Calculated properties

[r2SCAN meta-GGA] L10 PdAu: absorption of a small sphere in water (400 to 700 nm) = 20 μm²/μm³, absorption of a small sphere in water (700 to 1350 nm) = 5.2 μm²/μm³
[r2SCAN meta-GGA] LaAu3Si in I4mm: absorption of a small sphere in water (400 to 700 nm) = 26 μm²/μm³, absorption of a small sphere in water (700 to 1350 nm) = 3.9 μm²/μm³
[r2SCAN meta-GGA] SrPdAg in Cmcm: absorption of a small sphere in water (400 to 700 nm) = 32 μm²/μm³, absorption of a small sphere in water (700 to 1350 nm) = 6.8 μm²/μm³
[r2SCAN meta-GGA] ScAg3In in Cmcm: absorption of a small sphere in water (400 to 700 nm) = 16 μm²/μm³, absorption of a small sphere in water (700 to 1350 nm) = 4.8 μm²/μm³